Q: What does r²SCAN give for Hg$_{2}$Ir$_{4}$Sc$_{3}$ in I4/mmm?
A: The density is 13.79 g/cc, the energy relative to competing phases is 173 meV atom⁻¹, the cohesive energy of the solid is 5.22 eV atom⁻¹ and the DOS at E$_{F}$ is 0.31 per eV per atom.

Task: estimate the r2SCAN+U result for HgMoO$_{4}$ in C2/c.
Answer: density 7.24 g/cc and energy relative to competing phases -61 meV atom⁻¹

Q: What does r2SCAN+rVV10 give for LiW4Si9P15 in P-3m1?
A: The volume is 18.6 A^3/atom.

Q: What does r²SCAN give for the (201) face of Ni$_{2}$Si$_{3}$Zr$_{3}$ in Pnma (spin-restricted)?
A: The surface energy per unit area is 1.75 J/m2.

Q: What does GGA-PBEsol give for CdHgInO$_{14}$Ta$_{3}$Tl$_{2}$ in C2/c?
A: The volume is 13.0 A^3/atom.

Task: estimate the r²SCAN result for the (112) face of Pt$_{5}$SiZr in P4/mmm.
Answer: surface energy per unit area 1.78 J/m2

Q: What does GGA-PBEsol give for La$_{2}$Sb$_{2}$SnTe$_{3}$ in P4/nmm?
A: The B$_{0}$ is 57 GPa.

Task: estimate the r²SCAN result for Ga$_{14}$N$_{16}$RuSi in Cm.
Answer: volume 11.4 A^3/atom

Task: estimate the r²SCAN result for BeSe$_{7}$TeZn$_{7}$ in P1.
Answer: volume 22.6 A^3/atom

Task: estimate the r²SCAN result for B$_{4}$MgMo in Cmcm.
Answer: magnetic moment per atom 0.00 μB/atom

Q: What does the study of a defect in DD-RSH-CAM (with r2SCAN's lattice and size correction) give for a H interstitial defect (H$_\text{i}$) in Be$_{4}$HgTe$_{5}$ in I$\bar{4}$?
A: The DD-RSH-CAM donor transition level below the conduction band minimum is 1.75 eV, the E$_{A}$ − E$_{VBM}$ of the defect (DD-RSH-CAM) is 1.01 eV, the deepest defect level from the nearest band edge (DD-RSH-CAM) is 1.01 eV and the DD-RSH-CAM formation energy of H_i⁺ at the VBM referenced to H$_{2}$ gas is 1.12 eV.

Task: estimate the r²SCAN result for Ge$_{2}$Ru in C2/m.
Answer: density 8.75 g/cc, energy relative to competing phases 46 meV atom⁻¹, cohesive energy of the solid 4.90 eV atom⁻¹ and DOS at E$_{F}$ 0.16 per eV per atom

Task: estimate the r2SCAN+rVV10 result for Cs2NiAl4Si2 in I4/mmm.
Answer: magnetic moment per atom 0.00 μB/atom

Task: estimate the r²SCAN result for WSi2 in C2/m.
Answer: shear modulus μ 162 GPa and modulus of elasticity in tension 387 GPa
Measurements on WSi2 (I4/mmm) find a shear modulus of 204 GPa and a Young's modulus of 468 GPa.

Task: estimate the r²SCAN result for the (010) face of ORuZr$_{6}$ in P$\bar{1}$.
Answer: electron work function 3.30 eV

Task: estimate the r²SCAN result for Ge$_{2}$RuS$_{14}$Sm$_{6}$ in P3.
Answer: density 5.30 g/cc and energy relative to competing phases 1 meV atom⁻¹

Task: estimate the r²SCAN result for AlNbOsTc in F$\bar{4}$3m.
Answer: volume 14.9 A^3/atom

Q: What does LDA give for GePbSnY in Cmcm?
A: The formation energy is -0.47 eV atom⁻¹.

Q: What does r²SCAN give for Cu$_{3}$In$_{4}$Ni$_{8}$Sn$_{4}$ in Amm2?
A: The density is 8.85 g/cc, the cohesive energy of the solid is 3.87 eV atom⁻¹ and the DOS at E$_{F}$ is 0.518 per eV per atom.

Task: estimate the r2SCAN+rVV10 result for Ca$_{3}$PbSe$_{4}$ in I4/mmm.
Answer: formation energy -1.91 eV atom⁻¹

Q: What does r²SCAN give for the (001) face of BaCu$_{9}$Ge$_{4}$ in I4/mcm?
A: The adsorption energy of the undissociated H$_{2}$O molecule with the r²SCAN meta-GGA is -0.66 eV.

Task: estimate the r²SCAN result for Fe$_{3}$Mn$_{3}$Pd$_{2}$Zr$_{4}$ in P$\bar{6}$m2.
Answer: magnetic moment per atom 1.13 μB/atom

Task: estimate the r²SCAN result for C$_{2}$CsLaO$_{6}$ in C2/c.
Answer: calculated bandgap energy 4.81 eV

Task: estimate the r2SCAN+U result for the (10$\bar{1}$2) face of K$_{3}$NaNi$_{4}$O$_{14}$Si$_{4}$ in P312 (remark: perhaps lowered by a distortion).
Answer: surface energy per unit area 0.78 J/m2

Task: estimate the r²SCAN result for the (111) face of AsPZr in C2/m.
Answer: electron work function 4.51 eV

Task: estimate the r²SCAN result for Ag$_{3}$F$_{2}$ in P6$_{3}$/mmc.
Answer: density 8.28 g/cc, energy relative to competing phases 5 meV atom⁻¹, cohesive energy of the solid 3.05 eV atom⁻¹ and DOS at E$_{F}$ 0.09 per eV per atom

Q: What does r²SCAN give for HfS$_{6}$Sr$_{2}$Zr in P2$_{1}$/c?
A: The volume is 23.5 A^3/atom.

Q: What does r2SCAN+rVV10 give for the (201) face of AgSSb in Pnma?
A: The surface energy per unit area is 0.44 J/m2.

Q: What does r2SCAN+rVV10 give for TiNb3Se6 in P6322 (remark: the magnetic order is undecided)?
A: The magnetic moment per atom is 0.10 μB/atom.

Q: What does r²SCAN give for the (11$\bar{2}$6) face of MoN$_{3}$Sm in R3c (remark: may be polar)?
A: The surface energy per unit area is 1.51 J/m2.

Task: estimate the r²SCAN result for SiTa$_{4}$Te$_{4}$ in Pbam.
Answer: B$_{0}$ 21 GPa

Task: estimate the r²SCAN result for Cu$_{4}$Pt$_{8}$Y in I4/mmm.
Answer: volume 15.1 A^3/atom